DFT results

transition-state theory on r2SCAN+rVV10 predicts that a single Mo adatom on one layer of pseudomorphic W on Ta(110) (remark: not checked against measurements; the added element's arrangement is assumed) has a per-path rate constant for hopping in the lowest-barrier direction at 25 °C of 0.00031 s⁻¹, a per-path rate constant for hopping in the lowest-barrier direction at 100 °C of 0.53 s⁻¹, a per-path rate constant for hopping in the lowest-barrier direction at 250 °C of 2500 s⁻¹ and a per-path rate constant for hopping in the lowest-barrier direction at 400 °C of 280000 s⁻¹.
transition-state theory on r2SCAN+rVV10 predicts that a single Mo adatom on two layers of pseudomorphic Ag on Ru(0001) (remark: not checked against measurements; a lower site may have been missed; the adatom is metastable, as it's lower once it enters or rearranges the surface; the added element's arrangement is assumed; the prefactor is assumed, and may be tenfold off; only a scale, as the barrier is under 3 kT) has a per-path rate constant for hopping in the lowest-barrier direction at 25 °C of 3.5e+12 s⁻¹, a per-path rate constant for hopping in the lowest-barrier direction at 100 °C of 4.9e+12 s⁻¹, a per-path rate constant for hopping in the lowest-barrier direction at 250 °C of 7.8e+12 s⁻¹ and a per-path rate constant for hopping in the lowest-barrier direction at 400 °C of 1.1e+13 s⁻¹.
transition-state theory on r2SCAN+rVV10 predicts that a P monomer on Cu(111) (remark: this method missed its lab check on barriers; only a scale, as the barrier is under 3 kT) has a per-path rate constant for hopping in the lowest-barrier direction at 25 °C of 2.6e+11 s⁻¹, a per-path rate constant for hopping in the lowest-barrier direction at 100 °C of 4.6e+11 s⁻¹, a per-path rate constant for hopping in the lowest-barrier direction at 250 °C of 8.8e+11 s⁻¹ and a per-path rate constant for hopping in the lowest-barrier direction at 400 °C of 1.3e+12 s⁻¹.
transition-state theory on RPBE with r2SCAN+rVV10's prefactor gives a W adatom on a pseudomorphic monolayer of Au on W(110) (remark: not checked against measurements; the adatom is metastable, as it's lower once it enters or rearranges the surface; functionals disagree on its spin; the added element's arrangement is assumed) a per-path rate constant for hopping in the lowest-barrier direction at 25 °C of 20000 s⁻¹, a per-path rate constant for hopping in the lowest-barrier direction at 100 °C of 840000 s⁻¹, a per-path rate constant for hopping in the lowest-barrier direction at 250 °C of 5.9e+07 s⁻¹ and a per-path rate constant for hopping in the lowest-barrier direction at 400 °C of 6.2e+08 s⁻¹.
transition-state theory on r2SCAN+rVV10 gives a single Mo adatom on Mo(211) (remark: this method missed its lab check on barriers; the slab's magnetism may be an artefact) a per-path rate constant for hopping in the lowest-barrier direction at 25 °C of 86 s⁻¹, a per-path rate constant for hopping in the lowest-barrier direction at 100 °C of 11000 s⁻¹, a per-path rate constant for hopping in the lowest-barrier direction at 250 °C of 2.9e+06 s⁻¹ and a per-path rate constant for hopping in the lowest-barrier direction at 400 °C of 6.4e+07 s⁻¹.